Computed values

Q: What does r2SCAN meta-GGA give for the Y$_{4}$Ge$_{3}$(211) surface (I$\bar{4}$3d, cubic)?
A: The surface energy γ is 1.3 J/m2.

Task: estimate the r2SCAN meta-GGA result for the Ti$_{3}$InB(100) surface (Pm$\bar{3}$m, cubic).
Answer: surface energy γ 2.0 J/m2

Q: What does r2SCAN meta-GGA give for the Ca$_{4}$Cu(401) surface (C2/m, monoclinic)?
A: The surface energy γ is 0.5 J/m2.

Q: What does r2SCAN+U give for the Mn(BF$_{4}$)F(100) surface (C2/c, monoclinic)?
A: The surface energy γ is 0.3 J/m2.

Q: What does r2SCAN meta-GGA give for the (010) surface of CsLaZnTe3 (Cmcm)?
A: The surface energy γ is 0.2 J/m2.

Q: What does r2SCAN meta-GGA give for the FePd$_{8}$(110) surface (I4/mmm, tetragonal)?
A: The surface energy γ is 1.7 J/m2.

Q: What does r2SCAN meta-GGA give for the (112) surface of LuCu2O4 (I41/a) (remark: may be polar)?
A: The surface energy γ is 1.6 J/m2.

Task: estimate the r2SCAN meta-GGA result for the NbMnCo$_{4}$(311) surface (F$\bar{4}$3m, cubic).
Answer: surface energy γ 2.6 J/m2

Task: estimate the r2SCAN meta-GGA result for the Co$_{2}$GeAs(210) surface (P2$_{1}$/c, monoclinic) (non-spin-polarized).
Answer: surface energy γ 1.6 J/m2

Q: What does r2SCAN meta-GGA give for the Hf$_{4}$RhHg(103) surface (P4/mmm, tetragonal)?
A: The surface energy γ is 1.7 J/m2.

Q: What does r2SCAN meta-GGA give for the CoOs$_{3}$(111) surface (Pm$\bar{3}$m, cubic) (non-spin-polarized)?
A: The surface energy γ is 2.6 J/m2.

Task: estimate the r2SCAN+rVV10 result for the CsSn$_{6}$Te$_{8}$(02$\bar{2}$1) surface (P$\bar{3}$, trigonal) (remark: perhaps lowered by a distortion).
Answer: surface energy γ 0.3 J/m2

Q: What does r2SCAN meta-GGA give for the Ba$_{2}$CaGe$_{2}$N$_{2}$(11$\bar{1}$) surface (P2$_{1}$/m, monoclinic)?
A: The surface energy γ is 0.7 J/m2.

Q: What does r2SCAN meta-GGA give for the Ba$_{3}$LaAu$_{4}$(111) surface (P4/mmm, tetragonal)?
A: The surface energy γ is 0.6 J/m2.

Q: What does r2SCAN meta-GGA give for the Sc$_{2}$Pt(001) surface (Pnma, orthorhombic)?
A: The surface energy γ is 1.4 J/m2.

Task: estimate the r2SCAN+D4 result for the As$_{2}$OS$_{2}$(01$\bar{2}$) surface (P$\bar{1}$, triclinic) (remark: perhaps lowered by a distortion).
Answer: surface energy γ 0.2 J/m2

Task: estimate the r2SCAN meta-GGA result for the (100) surface of CuCr2Te4 (Fd-3m).
Answer: surface energy γ 0.6 J/m2

Task: estimate the r2SCAN+rVV10 result for the Sr$_{2}$Ga(100) surface (Pnma, orthorhombic).
Answer: surface energy γ 0.6 J/m2

Task: estimate the r2SCAN meta-GGA result for the (11-20) surface of Zr6CoBi2 (P-62m) (no spin).
Answer: surface energy γ 1.4 J/m2

Task: estimate the r2SCAN meta-GGA result for the Zr$_{3}$Rh(321) surface (I$\bar{4}$2m, tetragonal).
Answer: surface energy γ 1.8 J/m2

Task: estimate the r2SCAN+rVV10 result for the (100) surface of Na2CuP (Cmcm).
Answer: surface energy γ 0.5 J/m2

Task: estimate the r2SCAN+rVV10 result for the (100) surface of BaCaSi (Pnma).
Answer: surface energy γ 0.7 J/m2

Task: estimate the r2SCAN meta-GGA result for the TbHTe(20$\bar{2}$1) surface (P$\bar{6}$m2, hexagonal) (remark: may be polar).
Answer: surface energy γ 0.9 J/m2

Q: What does DFT (PBEsol) give for the (100) surface of YNi2Ga5 (Immm) (no spin)?
A: The surface energy γ is 1.3 J/m2.

Task: estimate the r2SCAN meta-GGA result for the anti-CdI2-type Ti$_{2}$O(01$\bar{1}$2) surface.
Answer: surface energy γ 2.0 J/m2

Q: What does r2SCAN meta-GGA give for the (211) surface of PoO2 (Fm-3m) (remark: perhaps lowered by a distortion)?
A: The surface energy γ is 0.6 J/m2.

Q: What does r2SCAN meta-GGA give for the Fe$_{5}$B$_{3}$(213) surface (I4/mcm, tetragonal)?
A: The surface energy γ is 2.6 J/m2.

Q: What does r2SCAN meta-GGA give for the (20-1) surface of Ca3AgSn3 (C2/m)?
A: The surface energy γ is 0.6 J/m2.

Task: estimate the r2SCAN+rVV10 result for the Ag$_{2}$ReCl$_{6}$(0001) surface (R$\bar{3}$, rhombohedral).
Answer: surface energy γ 0.2 J/m2

Task: estimate the r2SCAN meta-GGA result for the (10-1) surface of Tb3In5S12 (P21/m).
Answer: surface energy γ 0.5 J/m2

Task: estimate the r2SCAN meta-GGA result for the (110) surface of Cu2BeGeS4 (I-4).
Answer: surface energy γ 0.7 J/m2

Task: estimate the r2SCAN meta-GGA result for the HfAu(001) surface (P4/nmm, tetragonal).
Answer: surface energy γ 1.5 J/m2